First-principles data

1. α-cristobalite SiO2(101) with a single-silanol density of 4.9 nm⁻², band of the bend of OH bonded to Hf and Si (one mode per cell) at the reacting site after the step Hf-O-H* + ZnEt2 → Hf-O-ZnEt* + C2H6 (earlier: HfCl4 binds at O-H and loses Cl as HCl, then H2O replaces the grafted group's Cl with OH, releasing HCl (three times)), simulation cell of 1.6 nm²: r2SCAN+rVV10 (remark: not checked against measurements; the product may have lower forms) out-of-plane IR intensity per cell 0.0 km/mol